When the (In_Hf–Ta_Hf) defect complex in monoclinic HfO₂ in P2₁/c (charge -1, spin 1/2, about C1 symmetry, nucleus: Ta with 7 O at 2.01 to 2.23 Å, part of the defect and with the most spin) is calculated with r2SCAN on HSE06 geometries (remark: transition-metal guests' couplings missed their lab check; the orbital term is left out, and may be large; the isotropic part lacks core polarization; in a test radical the isotropic part was over 25% off the all-electron value), the A_dip(¹⁸¹Ta) (A∥ = A_iso + 2A_dip) is 67.4 MHz.